Computed values

tetragonal Ba₄As₂O (space group I4mm); WC (remark: doubtful: it includes the strain energy of another functional's geometry); formation energy from the elements: -1.53 eV atom⁻¹